Simulation summary

compound  symmetry  system  method  remark  result
silicon  -  Sn_Si–C_i, charge +1, Cs symmetry, local vibrational mode: the highest of 2  r2SCAN  -  harmonic frequency ω 988 1/cm; harmonic wavenumber for a supercell of 64 lattice sites with single-k-point sampling 987 1/cm; ω_harm (¹²C → ¹³C at the defect's C) 957 1/cm
hydroxyl-terminated α-Al2O3(0001) (15.3 μ-OH/nm²)  -  band of the antisymmetric C-H stretch of CH3 bonded to O (one mode per cell) at the reacting site after the step O-H* + Hf(MeCp)2Me(OMe) → O-Hf(MeCp)2(OMe)* + CH4, 1.4 nm² cell  rev-vdW-DF2  such values missed their lab check in r2SCAN+rVV10; the product may have lower forms  harmonic frequency ω 2961 1/cm
monoclinic IGZO  #10  Al_Ga–N_O, Ga and Zn ordered in rows, charge +2, C1 but nearly Cs symmetry, local vibrational mode: the highest of 4 found about its light atoms, mainly a stretch of O-N  r2SCAN  its lab check passed, but had no case like this; the defect has a further local mode, which wasn't calculated  harmonic frequency ω 996 1/cm; harmonic vibrational frequency with the defect's ¹⁴N replaced by ¹⁵N 979 1/cm; harmonic LVM frequency with one ¹⁶O located 1.40 Å from the defect N replaced by ¹⁸O 971 1/cm
amorphous SiO2 with 4.1 OH per nm²  -  band of the antisymmetric C-H stretch of CH3 bonded to N (the 2nd highest in wavenumber of 3 such; one mode per cell) at the reacting site after the step O-H* + O-Hf(C5H5)(NMe2)2* → (O)2Hf(C5H5)(NMe2)* + HNMe2 (earlier: HfCp(NMe2)3 binds at O-H and loses NMe2 as HNMe2), 1.5 nm² cell  r2SCAN+rVV10  such values missed their lab check in r2SCAN+rVV10; one small patch, and a learned potential made the glass; the product may have lower forms  harmonic frequency ω 3064 1/cm; anharmonicity-corrected wavenumber (Morse model) 2928 1/cm; harmonic wavenumber after deuteration (H → D) 2269 1/cm
(0001) surface of GaN with three quarters of the outermost gallium atoms bonded to OH and the remainder to H2O  -  band of the torsion of OH bonded to Ga (the 2nd highest in wavenumber of 4 such; 2 modes per cell), 1.0 nm² cell  PBEsol  the slab has an unscreened polarization field  ω_harm (intensity-weighted mean) 591 1/cm
4H-silicon carbide  -  B_C–Cl_C, 4H polytype, charge 0, C1 symmetry, local vibrational mode: the only one, mainly a stretch of Si-B  PBEsol at r2SCAN's lattice  may lie within the host's longitudinal optical band  harmonic frequency ω 961 1/cm
bixbyite indium oxide  #206  H_i–O_i, charge -1, C3 symmetry, local vibrational mode: the 3rd highest of 5, 2-fold degenerate  HSE06 at r2SCAN's lattice  its lab check passed, but had no case like this  harmonic frequency ω 716 1/cm
hydroxylated (-111) face of monoclinic-phase HfO2 with singly coordinated OH at 2.3 nm⁻² and bridging OH at 2.3 nm⁻²  -  band of the skeletal bend at Si bonded to two C, N and O (the lower in wavenumber of 2 such; 2 modes per cell) at the reacting site after the step O-H* + SiMe2(NMe2)2 → O-SiMe2(NMe2)* + HNMe2, 1.3 nm² cell  rev-vdW-DF2  such values missed their lab check in r2SCAN+rVV10; the product may have lower forms; less sure, as it couples to atoms that were held  ω_harm (intensity-weighted mean) 355 1/cm
gaseous ReH3⁺  -  quartet, cation of: rhenium trihydride  ωB97X-D3(BJ)  -  vibrational wavenumber in the harmonic approximation (mode 1 out of 6, lowest first) 329 1/cm; vibrational wavenumber in the harmonic approximation (mode 2 out of 6, lowest first) 376 1/cm; vibrational wavenumber in the harmonic approximation (mode 3 out of 6, lowest first) 378 1/cm; vibrational wavenumber in the harmonic approximation (mode 4 out of 6, lowest first) 2226 1/cm; vibrational wavenumber in the harmonic approximation (mode 5 out of 6, lowest first) 2226 1/cm; vibrational wavenumber in the harmonic approximation (mode 6 out of 6, lowest first) 2252 1/cm
monoclinic HZO  #7  V_O–H_i, polar orthorhombic phase, Hf and Zr in alternate (001) planes, charge +1, at a 3-fold site of O, C1 symmetry, local vibrational mode: the 2nd highest of 3  r2SCAN  the H fills the vacancy; the structure may be metastable in r2SCAN  harmonic frequency ω 967 1/cm
beta-silicon nitride  -  Al_Si–H_i, charge 0, C1 symmetry, local vibrational mode: the highest of 5, mainly a stretch of N-H  r2SCAN  rough, as the stretch pulls hard on its neighbours  harmonic frequency ω 2702 1/cm; harmonic frequency with the defect's H replaced by D 1978 1/cm; harmonic LVM frequency for ¹⁵N instead of ¹⁴N at one nitrogen located 1.06 Å from the defect hydrogen 2696 1/cm
adsorbate-free Ru(0001)  -  band of the antisymmetric deformation of CH3 bonded to C (2 modes per cell) at the reacting site before the step Et* + H* → C2H6 (earlier: C2H6 dissociates at a bond to H), 1.0 nm² cell  r2SCAN+rVV10  such values missed their lab check in r2SCAN+rVV10  ω_harm (intensity-weighted mean) 1466 1/cm; harmonic wavenumber after deuteration (H → D) 1053 1/cm